Computed values

Calculations on Ce2CuO4 (I4/mmm) with PBEsol yield a D(E) averaged from about 0.2 eV below to about 0.2 eV above E_F of 1.330 states/eV per atom, an electron spin polarization in an energy window around E_F of 80.88 % and a maximum local spin moment of 0.623 Bohr magnetons.

Calculations on GdCoC2 (Cc) with PBEsol yield a D(E) averaged from about 0.2 eV below to about 0.2 eV above E_F of 0.305 states/eV per atom, an electron spin polarization in an energy window around E_F of 8.95 % and a maximum local spin moment of 6.766 Bohr magnetons.

With r2SCAN+D3(BJ), we obtain for AgSb2Se4 (R-3m) (on the lattice of AgSb2Te4) a D(E) averaged from about 0.2 eV below to about 0.2 eV above E_F of 0.449 states/eV per atom.

With HSE06, we obtain for YIn4 (P21/m) a D(E) averaged from about 0.2 eV below to about 0.2 eV above E_F of 0.360 states/eV per atom.

Calculations on Pb3Ge2Sn (I-4m2) with LDA yield a D(E) averaged from about 0.2 eV below to about 0.2 eV above E_F of 0.264 states/eV per atom.

With PBEsol, we obtain for FeTi2Ge2 (P4/mbm) a D(E) averaged from about 0.2 eV below to about 0.2 eV above E_F of 0.619 states/eV per atom, an electron spin polarization in an energy window around E_F of -0.28 %, a maximum local spin moment of 1.244 Bohr magnetons, a magnetocrystalline anisotropy energy (positive for an easy axis) of -0.004 meV/atom, a MAE per unit volume (positive for easy-axis anisotropy) of -0.048 MJ/m³ and an orbital moment of the most magnetic element of 0.028 Bohr magnetons.

With rVV10, we obtain for RuGe (C2/m) a D(E) averaged from about 0.2 eV below to about 0.2 eV above E_F of 0.762 states/eV per atom.

Calculations on PtFe5 (C2/m) (in the ferromagnetic phase) with EV93 yield a D(E) averaged from about 0.2 eV below to about 0.2 eV above E_F of 0.601 states/eV per atom, an electron spin polarization in an energy window around E_F of -52.59 % and a maximum local spin moment of 2.745 Bohr magnetons.

With SCAN, we obtain for MoCr4Al (F-43m) (-0.75% uniaxial deformation along [110]) a D(E) averaged from about 0.2 eV below to about 0.2 eV above E_F of 0.539 states/eV per atom.

With LDA, we obtain for Mn2B (I4/mcm) (-1.5% biaxial strain in the (001) plane) a D(E) averaged from about 0.2 eV below to about 0.2 eV above E_F of 0.837 states/eV per atom.

Calculations on W4GeC2As (P-6m2) with HSE06 yield a D(E) averaged from about 0.2 eV below to about 0.2 eV above E_F of 0.397 states/eV per atom.

With BEEF-vdW, we obtain for LiAu5 (P2/m) (using the CuAu5 cell parameters) a D(E) averaged from about 0.2 eV below to about 0.2 eV above E_F of 0.265 states/eV per atom.

With vdW-DF3-opt2, we obtain for Au7Cu (I4/mmm) (remark: doubtful) a D(E) averaged from about 0.2 eV below to about 0.2 eV above E_F of 0.261 states/eV per atom.

Calculations on MnP-type MoAs (Pnma) (-1% biaxial strain in the (001) plane) with PBEsol yield a D(E) averaged from about 0.2 eV below to about 0.2 eV above E_F of 0.577 states/eV per atom, a ΔE vs. the undeformed cell of 2.714 meV/atom and an average in-plane stress (σ_xx + σ_yy)/2 (tensile > 0) of -2.765 GPa.

With WC, we obtain for HfTaNbN3 (P3m1) a D(E) averaged from about 0.2 eV below to about 0.2 eV above E_F of 0.392 states/eV per atom.

With PBEsol, we obtain for La2CoNiCu2Si4 (P4mm) (+1.5% (110) biaxial strain) (remark: doubtful) a D(E) averaged from about 0.2 eV below to about 0.2 eV above E_F of 0.549 states/eV per atom.